- wurtzite AlN (P63mc), Sr on Al's site: r²SCAN nearest-neighbour distance dNN of Sr (neighbour: N), charge 0 2.27 Å, displacement of Sr from the lattice site in charge state 0 0.16 Å, nearest-neighbour distance dNN of Sr (neighbour: N), charge -1 2.30 Å, displacement of Sr from the lattice site in charge state -1 0.02 Å